Computed values

At the PET-MAD-S 1.6 (machine-learned potential) level, Rb₂PdSSe in Cmc2₁, #36 shows a heat of formation of -1.04 eV per atom.

At the DFT (r2SCAN) level, Sn₇GeS₂Se₄Te₂ in I4mm, #107 (remark: doubtful: it includes the strain energy of another functional's geometry) shows a heat of formation of -0.29 eV per atom.

At the hybrid DFT (HSE06) level, KCuTe in P6₃/mmc, #194 shows a heat of formation of -0.76 eV per atom.

According to DFT (LDA), CoNiCuAl₃ in P4mm, #99 (remark: doubtful: it includes the strain energy of another functional's geometry) has a heat of formation of -0.55 eV per atom.